First-principles data

compound, symmetry, case, functional, remark, result
single Sb atom adsorbed on Si(111) with a monolayer of Cl (one atop each top-layer Si atom), -, -, transition-state theory on rev-vdW-DF2, "the same calculation in r2SCAN+rVV10 missed its lab check on barriers; a barrier under about 0.01 eV isn't resolved; the adatom is metastable, as it's lower once it enters or rearranges the surface; the prefactor is assumed, and may be tenfold off; only a scale, as the barrier is under 3 kT", per-path rate constant for hopping in the lowest-barrier direction at 25 °C 4.6e+12 s⁻¹; per-path rate constant for hopping in the lowest-barrier direction at 100 °C 6.1e+12 s⁻¹; per-path rate constant for hopping in the lowest-barrier direction at 250 °C 9.1e+12 s⁻¹; per-path rate constant for hopping in the lowest-barrier direction at 400 °C 1.2e+13 s⁻¹
amorphous In-Ga-Zn-O (In:Ga:Zn = 3:2:1), -, "10 O atoms (those within 4 Å of the defect) at an O vacancy (charge +2; the missing O was bonded to 4 In; nearest metals In at 2.3 Å, In at 2.5 Å, In at 2.6 Å, In at 2.9 Å and In at 3.2 Å)", DFT-r2SCAN, "not checked against measurements; a learned potential made the glass; without the cell's charged background, about 0.2 eV higher per unit of positive charge", mean initial-state ΔE_B(O 1s) relative to the same atoms with no defect 0.32 eV
reaction AlCpI2* → AlI2* + (Cp)* on Al/Cu-terminated η2-CuAl(001) (axes b < c < a), -, -, rev-vdW-DF2, -, Al-C separation at the saddle point for the dissociating bond 2.53 Å; TS imaginary mode frequency with a frozen slab (absolute value) 86 1/cm; q_Bader(ads) at the TS -1.23 e; ΔE_ZPE‡ for the forward reaction -0.03 eV
one H atom on free-standing monolayer h-BN with a four-atom hole (one N and its three neighbours) whose 6 rim atoms each carry one H, -, -, r2SCAN+rVV10, changing places with one of the sheet's atoms may be far easier, ZPE correction to the sheet-crossing activation energy from the adsorbed state 0.04 eV
GaAlSb2, P-4m2, "As on Sb's site, an ordered alloy", r2SCAN+rVV10, -, Bader charge of the As atom in charge state 0 -1.40 e
aqueous cleavage of the Si-O bond of SiH(SiH3)2-OH (a cluster model of silicon) by F⁻, -, "3 further explicit waters, etchant at 1 mol/L, associative path", PBE0-D3(BJ)/SMD//B3LYP-D4, "this method missed its lab check; the change with temperature is unreliable; rough, as its top isn't a saddle", log10(k_Eyring/s⁻¹) per bond at 80 °C with 1 mol/L etchant -2.0
CH2C(CH)O adsorbed on Al/Ru-terminated RuAl(110), -, -, rev-vdW-DF2, -, "net atoms-in-molecules (AIM) charge of the adsorbate -1.27 e; work-function difference between the surface with and without the adsorbate, one adsorbate per 1.01 nm² -0.11 eV; largest harmonic frequency of the adsorbed species 3120 1/cm"
"4H-SiC(0001), with one OH on each top Si atom", -, "reaction O-H* + SiH3(NiPr2) → O-SiH3* + HNiPr2 (first ligand exchange), 0.98 nm² cell", r2SCAN+rVV10, on the hexagonally stacked one of this polytype's two terraces, bond distance of the new Si-O bond in the product state 1.62 Å